When Rb₃LaCe₂Se₆ (C2/m, monoclinic) is calculated with r2SCAN+rVV10, the nearest neighbours (Ce–Se) is 3.00 Å, the nearest neighbours (La–Se) is 3.03 Å and the nearest neighbours (Rb–Se) is 3.44 Å.
We ran r²SCAN on WRh₂Pt (Amm2, orthorhombic) and found that its nearest neighbours (W–Rh) is 2.69 Å and its nearest neighbours (Pt–Pt) is 2.72 Å.
When Ta2MoIr (P4/mmm) is calculated with r²SCAN, the nearest neighbours (Ta–Ir) is 2.77 Å and the nearest neighbours (Ta–Mo) is 2.77 Å.
When BaIr₂Ga₂B (P4/mmm, tetragonal) is calculated with r²SCAN, the nearest neighbours (Ir–B) is 2.09 Å, the nearest neighbours (Ir–Ga) is 2.62 Å and the nearest neighbours (Ba–B) is 3.15 Å.